Calculated properties

La2C in #227
functional: DFT-r2SCAN
ΔHf: -0.17 eV/atom